Simulation summary

Zr3FeCo8 [R3m] was studied in DFT-r2SCAN, where its Zr-4d N(E_F) per eV per Zr atom equals 0.54, its Fe-3d N(E_F) per eV per Fe atom equals 0.47 and its Co-3d N(E_F) per eV per Co atom equals 0.59.

Within DFT-r2SCAN, WNi12Zn3 [P4/mmm] is found to have a W-5d N(E_F) per eV per W atom of 0.44, a Ni-3d N(E_F) per eV per Ni atom of 0.62 and a Zn-3d N(E_F) per eV per Zn atom of 0.016.

Within DFT-r2SCAN, ErPdPb [P-62m] is found to have an Er-5d N(E_F) per eV per Er atom of 0.35, a Pd-4d N(E_F) per eV per Pd atom of 0.11, a Pb-6s N(E_F) per eV per Pb atom of 0.032 and a Pb-6p N(E_F) per eV per Pb atom of 0.23.

Fe2IrPt [I4/mmm] was studied in DFT-r2SCAN, where its Fe-3d N(E_F) per eV per Fe atom equals 0.54, its Ir-5d N(E_F) per eV per Ir atom equals 0.43 and its Pt-5d N(E_F) per eV per Pt atom equals 0.23.

Within DFT-r2SCAN, Ce2YbPdPt2Sn3 [Amm2] is found to have a Ce-5d N(E_F) per eV per Ce atom of 0.34, a Ce-4f N(E_F) per eV per Ce atom of 1.93, an Yb-5d N(E_F) per eV per Yb atom of 0.21, an Yb-4f N(E_F) per eV per Yb atom of 3.45, a Pd-4d N(E_F) per eV per Pd atom of 0.11 and a Pt-5d N(E_F) per eV per Pt atom of 0.12.

Within DFT-r2SCAN, Zr2CoB6 [No. 55] is found to have a Zr-4d N(E_F) per eV per Zr atom of 0.25, a Co-3d N(E_F) per eV per Co atom of 0.54 and a B-2p N(E_F) per eV per B atom of 0.056.

Within DFT-r2SCAN, tI32-BaGe3 is found to have a Ba-5d N(E_F) per eV per Ba atom of 0.32, a Ge-4s N(E_F) per eV per Ge atom of 0.046 and a Ge-4p N(E_F) per eV per Ge atom of 0.35.

Ba8Ir2Au [C2/m] was studied in DFT-r2SCAN, where its Ba-5d N(E_F) per eV per Ba atom equals 0.62, its Ir-5d N(E_F) per eV per Ir atom equals 0.17 and its Au-5d N(E_F) per eV per Au atom equals 0.023.